cinnabar (HgS) (space group #154), at 1 GPa
functional: rev-vdW-DF2
mean electron mass: 0.75 m_e
observed: HgS (sphalerite, F-43m) at ambient pressure: electron mass = 0.045 m_e

YAuO2 (space group P63/mmc), -1.5% uniaxial strain along [11-20]
functional: PBEsol
mean electron mass: 0.45 m_e

LiZrRhSi (space group #216)
functional: LDA (VWN)
mean electron mass: 0.45 m_e

LiZn2AlSe4 (space group #82)
functional: sX-LDA
mean electron mass: 0.19 m_e

BeMg3S2Se2 (space group #160)
functional: TASK
mean electron mass: 0.42 m_e

Hf2Sn3S6Se4 (space group P3m1), at 2 GPa
functional: HSE06+D3
mean electron mass: 0.50 m_e

La2AlLuO6 (space group Pm), -1% uniaxial strain along [001]
functional: r2SCAN
mean electron mass: 0.56 m_e

Si2CN4 (space group Aea2)
functional: r2SCAN
mean electron mass: 0.99 m_e

GaSBr (space group #38)
functional: TPSS
mean electron mass: 0.32 m_e

NiAs-type MgTe, +1% uniaxial strain parallel to [11-20]
functional: HSE06
mean electron mass: 0.27 m_e

Pb2Y2ZnW2O12 (space group R-3), +1% biaxial strain in the (0001) plane
functional: TASK
remark: doubtful
mean electron mass: 2.37 m_e

Rb3NbO4 (space group #121), (100) in-plane biaxial strain of +1.5%
functional: SCAN
mean electron mass: 0.59 m_e

C3H2F6O4S2 (space group #4)
functional: EV93
remark: doubtful
mean electron mass: 3.62 m_e

rhombohedral perovskite KNbO3
functional: optPBE-vdW
mean electron mass: 0.84 m_e

NaCuI6 (space group #2)
functional: r2SCAN
mean electron mass: 1.36 m_e

Rb2LiAuH6 (space group #139), +0.5% uniaxial strain parallel to [100]
functional: PBEsol+D3
remark: doubtful
mean electron mass: 0.88 m_e

CaSO (space group #44)
functional: r2SCAN+D3(BJ)-ATM
mean electron mass: 0.49 m_e

HfCl4 (space group #13), (001) in-plane biaxial strain of +2%
functional: rVV10
mean electron mass: 2.50 m_e

CdZn4S2Se3 (space group #44), -3% biaxial strain parallel to (100), zero out-of-plane strain
functional: PBEsol
mean electron mass: 0.12 m_e

MgPb2Zn3Te6 (space group #25)
functional: SCAN+rVV10
mean electron mass: 0.30 m_e

C5FeO5 (space group #15), at 2 GPa
functional: mTASK
mean electron mass: 3.74 m_e

C2F3N (space group #36), at 3 GPa
functional: HSE06+D3
mean electron mass: 1.88 m_e

Na3AuS2 (space group #155), constrained to the Ag3AuS2 lattice
functional: SG4
mean electron mass: 0.56 m_e

CdMnS2 (space group #8), (100) in-plane biaxial strain of +0.5%
functional: PBEsol
mean electron mass: 0.25 m_e

NbSe2Cl2, ultrathin sheet, +2% in-plane uniaxial strain perpendicular to the shortest lattice vector
functional: HSE06
mean electron mass: 1.49 m_e

Pb2Mg4SSe5 (space group P3m1)
functional: r2SCAN
mean electron mass: 0.84 m_e

Rb2LaYO4 (space group #10)
functional: r2SCAN
mean electron mass: 0.63 m_e

C2H18CdN2O12S2 (space group P-1), at 1 GPa
functional: rVV10
mean electron mass: 0.81 m_e

C12H4N2Te2 (space group #2)
functional: rVV10
mean electron mass: 1.49 m_e

CeNF (space group #166)
functional: PBEsol
remark: doubtful
mean electron mass: 5.83 m_e

InAt (space group #225)
functional: LAK
mean electron mass: 0.25 m_e

CdGeO3 (space group #167), at 10 GPa
functional: rSCAN
mean electron mass: 0.23 m_e